First-principles data

Ge(100)-(2×1), with one H on each dimer atom, etch step F2(g) → F (on a further Ge) + F (on the site's neighbour H), with the surface's Ge-H (the named bond) parted, which frees HF (the first reaction of F2 near the Ge-H end group's bond of (*Ge)2(*GeH)GeH), 1.28 nm² cell by r²SCAN+rVV10 => ZPE correction to ΔE$_{rxn}$ (product relative to separated reactants) 0.07 eV